Calculated properties

TiF4 adsorbed on Si-terminated C49-TiSi2(021) (axes a < c < b) | rev-vdW-DF2 | longest Ti-F bond length within the adsorbate: 1.78 Å
Ti(CH3CH(CH2)CH3)F3 adsorbed on Al-terminated γ-TiAl(110) | rev-vdW-DF2 | longest Ti-F bond length within the adsorbate: 2.05 Å